NaMgPS₄ [I-4, tetragonal] / HSE06 / calculated energy band gap: 4.05 eV
ZnMoN2 [R3m], pair: Mo Zn / a learned potential / energy above the parent crystal of the most favorable other chemical ordering, from a machine-learning interatomic potential in cells optimized by it and not by DFT (smallest cells, or any if clearly below the parent): 328 meV per atom
Sc3In2N5 [R3m] / r²SCAN / volume per atom: 13.1 Å3/atom
La₂YRhO₆ [Pc, monoclinic] / r2SCAN+rVV10 / calculated energy band gap: 1.76 eV
PbYF7 [P21] / r²SCAN / first-stage gravimetric F₂ release capacity: 4.4 %
V2Pd4Au [C2/m], double counting: fixed, bands: r2scan, kelvin: 600 / r2SCAN+DMFT at 600 K with a fixed double counting, paramagnetic / gap in the paramagnetic DMFT spectral function: 0.0 eV / largest long-lived local moment along one axis in paramagnetic DMFT: 1.14 μ_B / largest single-axis instantaneous local moment from dynamical mean-field theory: 2.22 μ_B
SrGaS₃ [C2, monoclinic] / r²SCAN / calculated energy band gap: 2.24 eV
Sr₃Y₂P₄ [C2/c, monoclinic] / r²SCAN / volume per atom: 30.9 Å3/atom
MoMn [Fd-3m, cubic], (100)-oriented surface / r²SCAN / electron work function: 3.74 eV
ZrVO3 [Pna21] / r2SCAN+U / max. atomic moment: 2.11 μ_B / volume magnetization μ_0M: 0.00 T / magnetic energy difference ΔE = E_other − E_FM (lowest-energy other order): -24 meV per magnetic atom
Th₂OsTe [P6₃/mmc, hexagonal] / r2SCAN+rVV10 / E_form: -0.94 eV atom⁻¹
SbSiTe₄ [P-1, triclinic] / r2SCAN+rVV10 / volume per atom: 33.4 Å3/atom
PdSnGe [C2/m, monoclinic] / r²SCAN / volume per atom: 20.8 Å3/atom
CuSi₂N₃ [Cmc2₁, orthorhombic] / r²SCAN / E_form: -0.87 eV atom⁻¹
NbNSe [Pmmn, orthorhombic] / r2SCAN+rVV10 / E_form: -0.98 eV atom⁻¹
Cu3Fe2W2O12 [Pn-3] / r2SCAN+U / max. atomic moment: 4.03 μ_B / volume magnetization μ_0M: 0.40 T / magnetic energy difference ΔE = E_other − E_FM (lowest-energy other order): -46 meV per magnetic atom